[Boltzmann equation in r²SCAN] Fe2B3 [Cmcm], temperature: 300: r2SCAN Boltzmann-equation mean phonon linewidth relative to frequency at 300 K = 1.10 %, wave-like tunneling fraction of the lattice thermal conductivity at 300 K from the Boltzmann transport equation with r2SCAN = 1.00 %